When a (010) slab of Bi$_4$ZnO$_9$ in P2/c is calculated with r2SCAN meta-GGA, the surface energy is 0.43 J/m². We ran r2SCAN meta-GGA on a (0001) slab of TiPtAl in P6$_3$/mmc and found that its surface energy is 1.58 J/m². We ran r2SCAN meta-GGA on a (11-20) slab of Y$_2$Ni$_{12}$Sb$_7$ in P-6 (no spin) and found that its surface energy is 0.93 J/m². When a (10-14) slab of ordered GeTe$_{0.75}$S$_{0.25}$ in R3m is calculated with r²SCAN+rVV10, the surface energy is 0.35 J/m². We ran r2SCAN meta-GGA on the (111) surface of SrAg8Al4 in I4/mmm and found that its surface energy is 0.99 J/m². When a (11-1) slab of Zn$_2$InSb$_5$ in Cm is calculated with RPBE (remark: perhaps lowered by a distortion), the surface energy is 0.09 J/m². We ran r²SCAN+rVV10 on a (01-13) slab of indium(III) telluride in P-3m1 (remark: perhaps lowered by a distortion) and found that its surface energy is 0.27 J/m². We ran r²SCAN+rVV10 on a (221) slab of Y$_8$C$_3$O$_2$ in C2/m and found that its surface energy is 1.14 J/m².